{"compound": "PbRuTeO6", "space_group": "P312", "system": "+2% biaxial strain in the (0001) plane, other dimensions held", "method": "SevenNet-0 (machine-learned potential)", "remark": "without LO-TO splitting", "maximum zone-center phonon frequency (no LO-TO splitting) [1/cm]": 548}
{"compound": "Ni₄NbV₃", "space_group": "#139", "method": "DFT (r2SCAN)", "remark": "without LO-TO splitting", "maximum zone-center phonon frequency (no LO-TO splitting) [1/cm]": 333}
{"compound": "Ti5Cu", "space_group": "Cmmm", "method": "hybrid DFT (HSE06)", "remark": "without LO-TO splitting", "maximum zone-center phonon frequency (no LO-TO splitting) [1/cm]": 281}
{"compound": "Nb₂AlMo", "space_group": "#123", "method": "MACE-MPA-0 (machine-learned potential)", "remark": "without LO-TO splitting", "maximum zone-center phonon frequency (no LO-TO splitting) [1/cm]": 293}